We ran DFT (r2SCAN) on ZrOsSi(10-11) surface [P-62m] and found that its surface energy is 2.51 J/m².
We ran r²SCAN+U+rVV10 on the (112) surface of Cu3VO4 [I-42m] and found that its surface energy is 0.68 J/m².
When ZrTiCr2Ge2(111) surface [Pmn21] is calculated with DFT (r2SCAN), the surface energy is 1.90 J/m².
We ran r²SCAN+U on KFe2OF5(201) surface [P4/mmm] and found that its surface energy is 0.61 J/m².
We ran DFT (r2SCAN) on B5O3N3(010) surface [Pmmn] and found that its surface energy is 0.06 J/m².
When the (210) surface of Ni2GeO4 [Fd-3m] is calculated with r²SCAN+U, the surface energy is 1.81 J/m².
We ran r²SCAN+rVV10 on Ag3CuTeS(310) surface [I41md] (remark: perhaps lowered by a distortion) and found that its surface energy is 0.46 J/m².
We ran DFT (r2SCAN) on the (111) surface of Cu2CdSiTe2Se2 [Fmm2] and found that its surface energy is 0.38 J/m².